## Ta2Tl in I4/mmm
DFT-PBEsol results
average volume per atom: 19.1 Å³/atom

## CsYBiH in P3m1
DFT-PBEsol results
Hill-averaged shear modulus GH: 5.58 GPa
VRH-averaged elastic modulus E: 14.96 GPa
C11: 29.75 GPa
C12: 18.72 GPa
C13: 11.70 GPa